{"formula": "monoclinic FeNiAs2O8", "sg": "Pc", "xc": "PBE+U", "magnetization M [μB per atom]": 0.17}
{"formula": "MnNiS2", "sg": "Fd-3m", "xc": "DFT (LDA)", "mass per unit volume [g/cm³]": 5.633, "mean nearest-neighbour distance [Å]": 2.344, "lattice parameter a [Å]": 9.429}